Computed values

Hf2CuSi2PSe in P4/nmm was studied in r²SCAN+rVV10, where its density ρ equals 8.59 g/cm^3, its decomposition energy (negative if stable) equals 14 meV/atom, its cohesive energy (E_coh) equals 5.67 eV atom⁻¹ and its density of states at the Fermi level equals 0.12 per eV per atom.

Within r²SCAN+U, monoclinic W₄Sc₉O₂₆ in C2/m is found to have a density ρ of 5.65 g/cm^3 and a decomposition energy (negative if stable) of 52 meV/atom.

orthorhombic SnZn₂SiN₄ in Pmn2₁ was studied in r²SCAN+rVV10, where its density ρ equals 5.95 g/cm^3, its decomposition energy (negative if stable) equals 19 meV/atom and its cohesive energy (E_coh) equals 4.42 eV atom⁻¹.

Within r²SCAN+rVV10, trigonal Sn₃Cu₄Sb in P3m1 is found to have a density ρ of 8.08 g/cm^3, a cohesive energy (E_coh) of 3.68 eV atom⁻¹ and a density of states at the Fermi level of 0.352 per eV per atom.

Within r²SCAN, rhombohedral Ir₂ReMo₂B₃ in R3m is found to have a density ρ of 13.40 g/cm^3, a cohesive energy (E_coh) of 6.56 eV atom⁻¹ and a density of states at the Fermi level of 0.656 per eV per atom.

tetragonal GaY₄LiSi₂ in I4/mcm was studied in r²SCAN, where its density ρ equals 4.28 g/cm^3, its decomposition energy (negative if stable) equals 21 meV/atom, its cohesive energy (E_coh) equals 4.47 eV atom⁻¹ and its density of states at the Fermi level equals 0.61 per eV per atom.

Zr2SiAs in P63/mmc was studied in r²SCAN, where its density ρ equals 5.77 g/cm^3, its decomposition energy (negative if stable) equals 176 meV/atom, its cohesive energy (E_coh) equals 5.70 eV atom⁻¹ and its density of states at the Fermi level equals 0.50 per eV per atom.

Within r²SCAN, monoclinic Al₅Ga₃O₁₂ in Cm is found to have a density ρ of 4.58 g/cm^3, a decomposition energy (negative if stable) of 9 meV/atom and a cohesive energy (E_coh) of 5.87 eV atom⁻¹.

monoclinic Mg₅In₆O₂₄P₄ in C2/m was studied in r²SCAN+rVV10, where its density ρ equals 4.95 g/cm^3 and its cohesive energy (E_coh) equals 5.22 eV atom⁻¹.

Within r²SCAN, rhombohedral BiPb₂KSe₂S₂ in R3̄m is found to have a density ρ of 6.35 g/cm^3, a decomposition energy (negative if stable) of 6 meV/atom and a cohesive energy (E_coh) of 3.26 eV atom⁻¹.

Within r²SCAN, Zn2SiS4 in I-4 is found to have a density ρ of 3.40 g/cm^3, a decomposition energy (negative if stable) of 25 meV/atom and a cohesive energy (E_coh) of 3.64 eV atom⁻¹.

tetragonal AlNi₅P in P4/mmm was studied in r²SCAN, where its density ρ equals 7.45 g/cm^3, its decomposition energy (negative if stable) equals -41 meV/atom, its cohesive energy (E_coh) equals 4.86 eV atom⁻¹ and its density of states at the Fermi level equals 0.15 per eV per atom.